First-principles data

rev-vdW-DF2 gives an ordered monolayer of the thiol C7H8S (R-SH → RS* + ½ H2, R = benzyl) on adsorbate-free Cu(100) surface (grafting density 5.26 molecules/nm², 2 per simulation cell) (remark: this kind of calculation missed its lab check; without the metal adatoms that real thiolates bind) a monolayer thickness (top atom of the uncoated surface to top atom of the molecules, excluding H) of 7.2 Å.

r²SCAN on r²SCAN+rVV10 geometries predicts that 2H-stacked MoSe2 (P63/mmc) in which oxygen substitutes for 1% of the selenium atoms (impurity density 3.2×10²⁰ cm⁻³) (layered crystal in bulk form, neutral dopant superlattice, r2SCAN+rVV10 cell parameters of the undoped host, SOC excluded) (remark: the same calculation in HSE06 missed its lab check) has a theoretical energy gap change due to doping, between the band edges of host character of -0.004 eV.

transition-state theory with Eckart tunneling on ωB97M-V//ωB97X-D3(BJ) predicts that the gas-phase protolysis Sc(acac)3 + HI → Sc(acac)2I + Hacac (Hacac: acetylacetone (enol), acac: acetylacetonate) (remark: this method missed its lab check on rates; overstated, as the saddle lies below the reactants) has a log₁₀ reaction probability per collision (100 °C, high-pressure limit) of -5.4, a log₁₀ reaction probability per collision (200 °C, high-pressure limit) of -5.4, a log₁₀ reaction probability per collision (300 °C, high-pressure limit) of -5.3 and a log₁₀ reaction probability per collision (400 °C, high-pressure limit) of -5.3.

r²SCAN+rVV10 gives vacancy-compensated Al-doped Hf0.5Zr0.5O2 in the antipolar Pbca structure, 6.25% Al on cation sites, 1.56% V_O on O sites (polar-phase (001) in-plane lattice, ε∥ = +1%, this phase in its lowest-energy epitaxial orientation, single quasirandom Hf15Zr15Al2O63 supercell) (remark: not checked against measurements) a min(apc, bpc, cpc) of 4.959 Å, a middle pseudocubic lattice parameter of 5.069 Å and a largest pseudocubic lattice parameter of 5.293 Å.

HSE06 gives a palladium interstitial defect in ordered In0.5Al0.5P (P-4m2) a nearest-neighbour Pd–P distance, charge state +1 of 2.35 Å and a nearest-neighbour Pd–P distance, charge state 0 of 2.54 Å.

r²SCAN+rVV10 gives the reaction Ge-H* + ZrCl4 → Ge-ZrCl3* + HCl (ligand exchange on a hydrogen-ended surface) on Ge(100)-2×1 with both atoms of every dimer capped by a single H (lateral cell area of 1.28 nm²) (remark: not checked against measurements) an adsorption energy before reaction, E(adsorbed) − E(separated) of -0.57 eV, an E(separated products) − E(separated reactants) of 1.08 eV, a reaction energy from separated reactants to adsorbed products, before desorption of 0.65 eV and a desorption energy of the gas-phase product of 0.43 eV.

LAK on r²SCAN geometries predicts that an H on metal at an O vacancy holding one H (charge +1) in non-crystalline In–Ga–Zn oxide with [In]:[Ga]:[Zn] = 2:1:3 (remark: such values missed their lab check, which had only other elements; a learned potential made the glass; some sites include a lasting rearrangement of the glass) has a ²H quadrupole coupling constant magnitude C_Q averaged over the 6 sites where the ²H bonds to 1 In and 1 Zn of 0.051 MHz.

PBEsol gives a nitrogen interstitial defect in 4H-SiC (4H structure, net charge -1) (remark: from a small supercell, whose images affect the defect strongly) a smallest eigenvalue of the on-site force-constant matrix of N of 5.3 eV/Å², a N self-force constant in the principal direction of intermediate stiffness of 22.2 eV/Å² and an on-site force constant of N along the stiffest direction of 58.4 eV/Å².

TASK predicts that O vacancy with added N near the amorphous SiO2/amorphous InGaZnO4 interface (0.3 Å deep in a-SiO2, measured from interface 1) (remark: one site in one model; the passivant doesn't stay bonded at the defect; includes a wider rearrangement of the stack; an unsure charge correction; its depth differs with its charge; the same calculation in HSE06 missed its lab check) has an Et − Ev (+5/+1), a-InGaZnO4 of 0.99 eV.

HISS gives an As vacancy near the interface of Al2O3 on In-terminated InAs(001) (2.0 Å into the InAs from interface 1, the upper cation-terminated (001) face of InAs against Al2O3, at a site bonded to 4 In) (remark: one site in one model; one charge is only metastable; includes a wider rearrangement of the stack; the defect moves or rebonds away from this site; a charge may be bound only by the small cell; the same calculation in HSE06 missed its lab check) a (0/-1) charge transition level above the VBM of InAs of 1.39 eV.

HSE06 ΔSCF on r²SCAN+rVV10 geometries gives a C atom (bonded to O, and to 2 N of the surface) of intact adsorbed CO on bare (10-10) face of beta-Si3N4 (coverage = 0.76/nm2) (remark: not checked against measurements; a bond of the surface opens; less sure, as electrons probably drifted into a level that the hole pulls down) a C 1s binding energy shift relative to C bonded to O in gas-phase CO of -2.34 eV.

r²SCAN gives a pair made of a substitutional platinum impurity and a substitutional sulfur impurity in diamond cubic Si (Fd-3m) (charge -2, C1 symmetry, local vibrational mode: the highest of 2, an asymmetric Si-S-Si stretch) a KE(defect S)/KE(mode) of 0.51, a kinetic energy fraction of the mode localized on a Si neighbor at 2.11 Å from the defect S of 0.26, a kinetic energy fraction of the mode localized on a Si neighbor at 2.10 Å from the defect S of 0.18, a fractional contribution to the mode kinetic energy from a Si atom in the neighbourhood of the defect of 0.03 and an angle between ⟨111⟩ and the displacement of the defect S atom of 1 °.